compound & system & functional & remark & s-orbital spin population in the atom's PAW sphere [electrons] & p-orbital spin population in the atom's PAW sphere [electrons] & n$_{d}$↑ − n$_{d}$↓ in the atom's PAW sphere [electrons] \\
\hline
amorphous oxide of Ga and Zn in the atomic ratio 5:1 & Ga atom (neighbours O at 1.84, 1.84, 1.86 and 1.92 Å; nearest metal Ga at 3.03 Å; 3.19 Å from the defect) at an O vacancy (charge +1; the missing O was bonded to 2 Ga and 1 Zn; nearest metals Ga at 1.8 Å, Ga at 2.1 Å, Zn at 2.4 Å, Ga at 2.8 Å and Ga at 3.2 Å) & LAK on r²SCAN geometries & a learned potential made the glass; this form is never the stable one in HSE06 & 0.004 & -0.002 & -0.001 \\